First-principles data

A pair of substitutional rhodium (replacing copper) and interstitial oxygen atoms in Cu (copper) (No. 225) (108-site supercell, pair separation 2.06 Å, 4 common host neighbors, O coordinated by 5 Cu) was studied in RPBE on rescaled r²SCAN geometries (remark: not checked against measurements), where its Eb (positive if bound) equals -0.231 eV.